DFT results

a free-standing (101) film of 5 cation layers cut from rutile (P42/mnm) TiO2, bare | PBEsol on r²SCAN+rVV10 geometries (remark: not checked against measurements; these methods wrongly put other TiO2 phases below rutile) | relative energy E$_{rel}$ (bulk P42/mnm rutile = 0) 366.9 meV per cation